We ran r²SCAN on tetragonal Sc₂Cu₂Sn [P4/mbm] and found that its formation energy is -0.48 eV/atom. We ran SCAN+rVV10 on orthorhombic Cd₂GeAs₄ [Pnma] (remark: doubtful: it includes the strain energy of another functional's geometry) and found that its formation energy is -0.09 eV/atom. We ran MACE-MPA-0 (machine-learned potential) on tetragonal In₃Ga₂Sb₅ [I4̄m2] and found that its formation energy is -0.13 eV/atom. When a 2D slab of monoclinic SnPtSSe₃ [Cm] (1-layer) is calculated with r2SCAN+rVV10 (remark: doubtful: it includes the strain energy of another functional's geometry), the formation energy is -0.41 eV/atom. We ran HSE06 on YNbSn [P4/nmm] (remark: doubtful: it includes the strain energy of another functional's geometry) and found that its formation energy is -0.56 eV/atom. We ran LDA on Cd4ZnSSe4 [R3m] (remark: doubtful: it includes the strain energy of another functional's geometry) and found that its formation energy is -0.56 eV/atom. We ran SCAN+rVV10 on monoclinic Ag₆P₂Te₇S [Pm] (remark: doubtful: it includes the strain energy of another functional's geometry) and found that its formation energy is 0.02 eV/atom. When CoAu5In4 [Cm] is calculated with GGA-PBEsol, the formation energy is -0.09 eV/atom.